DFT results

When an In atom (bonded to 5 O; 3.66 Å from the defect) at an O vacancy holding one H (charge +1; as H on metal; the missing O was bonded to 3 Ga and 1 Zn; nearest metals Ga at 2.1 Å, Zn at 2.2 Å, Ga at 2.4 Å, Ga at 2.5 Å and Ga at 3.1 Å) in amorphous InGaZnO4 with a low mass density of 5.53 g cm⁻³ is calculated with LAK on r2SCAN geometries (remark: such values missed their lab check, which had only other elements; a learned potential made the glass; the structure isn't a minimum in HSE06), the quadrupole coupling C_Q of ¹¹⁵In is 324 MHz.